First-principles data

diamond cubic Si (space group Fd-3m), In on Si's site next to In on Si's site, charge -1, spin 1/2, about D3d symmetry, nucleus: Si with 4 Si at 2.34 to 2.36 Å, 7.55 Å from the atom with the most spin, mean of 6 alike
functional: PBEsol on HSE06 geometries
remark: the isotropic part lacks core polarization
²⁹Si a_iso: -3.63 MHz
b(²⁹Si) (A∥ = a + 2b): -1.34 MHz